When TiAu2Cd(111) (space group Fm-3m) is calculated with PBEsol, the workfunction is 4.53 eV. When Li3CoF5 (space group P-1) is calculated with r2SCAN+U, the E_f is -2.87 eV/atom. When Ba2Pt2Si (space group Immm) is calculated with r2SCAN, the E_f is -0.81 eV/atom. When Y3Tc (space group Pnma) is calculated with PBEsol, quasi-harmonic to first order, the direction-averaged linear CTE at room temperature from PBEsol is 8.7 ×10⁻⁶ K⁻¹, the linear thermal expansivity α averaged from 300 K to 1000 K using the PBEsol functional is 9.1 ×10⁻⁶ K⁻¹, the PBEsol Grüneisen parameter γ at room temperature is 1.03 and the αV BT (300 K, PBEsol) is 1.63 MPa/K. When Mg6Ni16P7 (space group Fm-3m) (compare: mixture) is calculated with LDA against the same mixture, the ΔE_LDA vs. competing-phase mixture is 2 meV atom⁻¹. When Y2CuSi3 (space group Imm2) is calculated with PBEsol, the electrical resistivity at 300 K is 23.3 uOhm cm. We ran r2SCAN+rVV10 on Tl2In2V2O7 (space group P-3m1) and found that its mass per unit volume is 6.28 g/cm3 and its atomization energy per atom is 4.89 eV/atom. We ran r2SCAN+rVV10 on ThTe2 (space group Immm) and found that its E_f is -1.41 eV/atom. When CuScSe2 (space group P3m1) is calculated with HSE06+D3, the calculated lowest direct bandgap is 2.27 eV, the mass per unit volume is 5.49 g/cm3 and the energy above the convex hull of competing phases is 16 meV atom⁻¹. Experiment gives CuScSe2 (trigonal, P-3) a density of 5.39 g/cm³ (X-ray). When CaFeO3 (space group Pnma) is calculated with r2SCAN+U, the E_f is -2.23 eV/atom. We ran r2SCAN on KLiMg3O4 (space group Cm) and found that its mass per unit volume is 2.75 g/cm3, its energy above the convex hull of competing phases is 48 meV atom⁻¹ and its atomization energy per atom is 4.57 eV/atom. When Bi2HgSn2F4 (space group I4/mmm) is calculated with r2SCAN, the net magnetization is 0.00 Bohr magnetons per atom. When AcCdSb (space group P63/mmc) is calculated with r2SCAN, from the optical spectrum, the intraband plasma frequency is 2.94 eV. When In3TaF6 (space group P-31m) is calculated with r2SCAN+rVV10, the E_f is -2.40 eV/atom. We ran r2SCAN on Co3RhN (space group Pm-3m) and found that its E_f is 0.06 eV/atom. When Y2Be3Si9O24 (space group P6/m) is calculated with r2SCAN, the static k value is 5.5.